DFT results

When aluminium tantalate (space group C2/m, monoclinic) is calculated with a fit to the RPA's screening (on r2SCAN's bands), the screening wave vector is 1.40 Å⁻¹.
We ran a fit to the RPA's screening (on r2SCAN's bands) on MgTe$_{5}$Zn$_{4}$ (space group I$\bar{4}$, tetragonal) and found that its screening wave vector is 1.15 Å⁻¹.
We ran a fit to the RPA's screening (on r2SCAN's bands) on Al$_{4}$O$_{8}$Si (space group C2/m, monoclinic) and found that its screening wave vector is 1.47 Å⁻¹.
When AgClCsKSe (space group Cmc2$_{1}$, orthorhombic) is calculated with a fit to the RPA's screening (on r2SCAN's bands), the screening wave vector is 1.15 Å⁻¹.
We ran a fit to the RPA's screening (on r2SCAN's bands) on Ca$_{2}$Li$_{2}$MgSn$_{2}$Te$_{6}$ (space group R$\bar{3}$m, rhombohedral) and found that its screening wave vector is 1.14 Å⁻¹.
When B$_{3}$BaNaO$_{9}$Tl$_{2}$ (space group R3, rhombohedral) is calculated with a fit to the RPA's screening (on r2SCAN's bands), the screening wave vector is 1.36 Å⁻¹.
We ran a fit to the RPA's screening (on r2SCAN's bands) on silver bismuth disulfide (space group P3$_{1}$21, trigonal) and found that its screening wave vector is 1.27 Å⁻¹.
When BiBO (space group C2, monoclinic) is calculated with a fit to the RPA's screening (on r2SCAN's bands), the screening wave vector is 1.40 Å⁻¹.
We ran a fit to the RPA's screening (on r2SCAN's bands) on C3H10PO3N (space group P21) and found that its screening wave vector is 1.34 Å⁻¹.
We ran a fit to the RPA's screening (on r2SCAN's bands) on brannerite-type ZnV2O6 (space group C2/m) and found that its screening wave vector is 1.41 Å⁻¹.
When Li$_{2}$Sn$_{2}$SrTe$_{4}$ (space group R$\bar{3}$m, rhombohedral) is calculated with a fit to the RPA's screening (on r2SCAN's bands), the screening wave vector is 1.12 Å⁻¹.
We ran a fit to the RPA's screening (on r2SCAN's bands) on As$_{2}$BeSi (space group Pmc2$_{1}$, orthorhombic) and found that its screening wave vector is 1.24 Å⁻¹.
When Be$_{3}$CdTe$_{4}$ (space group I$\bar{4}$2m, tetragonal) is calculated with a fit to the RPA's screening (on r2SCAN's bands), the screening wave vector is 1.20 Å⁻¹.
When Cs$_{2}$F$_{3}$O$_{8}$Rb$_{3}$Sr$_{2}$Ta$_{2}$ (space group C2, monoclinic) is calculated with a fit to the RPA's screening (on r2SCAN's bands), the screening wave vector is 1.27 Å⁻¹.
We ran a fit to the RPA's screening (on r2SCAN's bands) on selenium(IV) oxide (space group Pbcm, orthorhombic) and found that its screening wave vector is 1.32 Å⁻¹.
We ran a fit to the RPA's screening (on r2SCAN's bands) on F$_{2}$NRbSr$_{2}$ (space group P$\bar{3}$m1, trigonal) and found that its screening wave vector is 1.30 Å⁻¹.
We ran a fit to the RPA's screening (on r2SCAN's bands) on Ac$_{2}$AsP (space group R$\bar{3}$m, rhombohedral) and found that its screening wave vector is 1.23 Å⁻¹.
When Ba$_{4}$H$_{24}$K$_{5}$Li$_{3}$Mg$_{4}$ (space group R3m, rhombohedral) is calculated with a fit to the RPA's screening (on r2SCAN's bands), the screening wave vector is 1.19 Å⁻¹.
When orthorhombic perovskite yttrium scandate is calculated with a fit to the RPA's screening (on r2SCAN's bands), the screening wave vector is 1.45 Å⁻¹.
We ran a fit to the RPA's screening (on r2SCAN's bands) on vanadium(V) oxide (space group C2/m, monoclinic) and found that its screening wave vector is 1.33 Å⁻¹.
We ran a fit to the RPA's screening (on r2SCAN's bands) on LiNdS$_{2}$ (space group R$\bar{3}$m, rhombohedral) and found that its screening wave vector is 1.23 Å⁻¹.
When BaCaIN (space group R3m, rhombohedral) is calculated with a fit to the RPA's screening (on r2SCAN's bands), the screening wave vector is 1.24 Å⁻¹.
When Ga13BiAs12 (space group R3) is calculated with a fit to the RPA's screening (on r2SCAN's bands), the screening wave vector is 1.18 Å⁻¹.
We ran a fit to the RPA's screening (on r2SCAN's bands) on BeP$_{2}$Si (space group I$\bar{4}$2d, tetragonal) and found that its screening wave vector is 1.28 Å⁻¹.
When F$_{2}$O$_{12}$Sr$_{3}$Ta$_{4}$ (space group R$\bar{3}$m, rhombohedral) is calculated with a fit to the RPA's screening (on r2SCAN's bands), the screening wave vector is 1.34 Å⁻¹.
When BN (space group P63/mmc) is calculated with a fit to the RPA's screening (on r2SCAN's bands), the screening wave vector is 1.39 Å⁻¹.
We ran a fit to the RPA's screening (on r2SCAN's bands) on Ca$_{5}$Mg$_{4}$N$_{6}$ (space group C2/m, monoclinic) and found that its screening wave vector is 1.32 Å⁻¹.
We ran a fit to the RPA's screening (on r2SCAN's bands) on AgCs$_{2}$Se$_{4}$V (space group Fddd, orthorhombic) and found that its screening wave vector is 1.16 Å⁻¹.
We ran a fit to the RPA's screening (on r2SCAN's bands) on B$_{17}$N$_{18}$P (space group P3m1, trigonal) and found that its screening wave vector is 1.36 Å⁻¹.
We ran a fit to the RPA's screening (on r2SCAN's bands) on zinc tin nitride (space group P$\bar{4}$m2, tetragonal) and found that its screening wave vector is 1.35 Å⁻¹.
When S$_{10}$Se$_{6}$SiZn$_{15}$ (space group R3m, rhombohedral) is calculated with a fit to the RPA's screening (on r2SCAN's bands), the screening wave vector is 1.24 Å⁻¹.
When NaO$_{7}$Ta$_{2}$Tl (space group Imma, orthorhombic) is calculated with a fit to the RPA's screening (on r2SCAN's bands), the screening wave vector is 1.33 Å⁻¹.